compound	space group	case	functional	remark	result	observed
alpha-SnCsBr3	-	uniaxially strained by +1% along [110]	PBE+D3(BJ)	-	harmonic mean of the directional hole effective masses 0.051 m_0; strain energy 0.196 meV/atom; σ (uniaxial, tension positive) 0.172 GPa	-
SnZnO3	C2/m, #12	under an applied pressure of 6 GPa	PBE	doubtful: the differences between the cells may be largely numerical noise or rounding	harmonic mean of the directional hole effective masses 2.801 m_0	-
ZrHfY4O10	Amm2, #38	(100) biaxial strain, ε∥ = +2.25%, ε⊥ = 0	PBE	-	harmonic mean of the directional hole effective masses 1.729 m_0; strain energy 15.46 meV/atom; average in-plane stress (tensile positive) 6.879 GPa	-
TiHfGe2O8	Pm, #6	uniaxially strained by +1.6% along [010]	PBE	doubtful	harmonic mean of the directional hole effective masses 3.693 m_0	-
ZnO	-	-	PBEsol	-	harmonic mean of the directional hole effective masses 0.389 m_0; isotropic shear modulus μ (Hill approximation) 40.72 GPa; Young's modulus E in the Hill approximation 111.8 GPa; elastic modulus C11 204.7 GPa; elastic modulus C12 124.4 GPa	hole mass 0.59 m_e (wurtzite, single value), shear modulus 44 GPa (wurtzite, ceramic), Young's modulus 123.5 GPa (bulk reference value, conventional grain size), C11 209.7 GPa (zincite, single crystal, 298 K), C12 121.1 GPa (single crystal)
GaScO3	R3c, #161	keeping the InGaO3 lattice	LDA	doubtful	harmonic mean of the directional hole effective masses 1.982 m_0	-
NiSnCl6	R3	-	rev-vdW-DF2	doubtful	harmonic mean of the directional hole effective masses 4.029 m_0	-
TaInCl8	P2, #3	-	revPBE	doubtful	harmonic mean of the directional hole effective masses 3.845 m_0	-
Hf2SnSiO8	Immm, #71	-	PBE	-	harmonic mean of the directional hole effective masses 1.608 m_0	-
HfO2	Pbcn, #60	-	r²SCAN+rVV10	doubtful	harmonic mean of the directional hole effective masses 2.941 m_0	-
Zn2SeTe	P3m1	-2.4% uniaxial strain along [0001]	r2SCAN	-	harmonic mean of the directional hole effective masses 0.319 m_0; strain energy 4.661 meV/atom; σ (uniaxial, tension positive) -2.357 GPa	-
Zn2Cl3Br	P3m1	-	GLLB-SC	-	harmonic mean of the directional hole effective masses 0.863 m_0	-
ordered Ge0.5Sn2.5N4	F-43m, #216	uniaxially strained by +3% along [001]	r2SCAN	doubtful	harmonic mean of the directional hole effective masses 0.769 m_0	-
Pb2Cd4S3Se3	P3m1, #156	-	PBEsol	-	harmonic mean of the directional hole effective masses 1.069 m_0	-
In2GaP3	C2221	-	LDA	-	harmonic mean of the directional hole effective masses 0.174 m_0	-
WSSe	Cm, #8	ε_biax = +0.8% in the (100) plane	LDA	-	harmonic mean of the directional hole effective masses 0.701 m_0	-
CuAuNa4P2	C2/m, #12	ε_biax = +1.5% in the (100) plane	PBE	-	harmonic mean of the directional hole effective masses 0.480 m_0; strain energy 1.487 meV/atom; average in-plane stress (tensile positive) 0.780 GPa	-
NaBa3BiO6	R-3c	+1% uniaxial strain along [1-100]	LDA	doubtful	harmonic mean of the directional hole effective masses 1.938 m_0	-
AlGa2BN4	Cm, #8	-	PBE	doubtful	harmonic mean of the directional hole effective masses 0.658 m_0	-
ZnCdMgO3	P2_1, #4	-	vdW-DF-C09	-	harmonic mean of the directional hole effective masses 0.699 m_0	-
GaScMgO4	R3m, #160	under uniaxial strain of +4.5% in the [0001] direction, other dimensions fixed	TPSS	doubtful	harmonic mean of the directional hole effective masses 2.653 m_0	-
ordered Hf0.25Ti0.75O2	Cmmm, #65	ε_biax = +1.5% in the (010) plane	GFN1-xTB (tight binding)	-	harmonic mean of the directional hole effective masses 0.795 m_0; strain energy 4.741 meV/atom; average in-plane stress (tensile positive) 5.067 GPa	-
Al2GaIn2Sb5	Cm, #8	(001) biaxial strain, ε∥ = -4.5%, ε⊥ = 0	optB88-vdW	-	harmonic mean of the directional hole effective masses 0.113 m_0	-
SnY2SrO6	R32, #155	-	PBE	doubtful	harmonic mean of the directional hole effective masses 2.434 m_0	-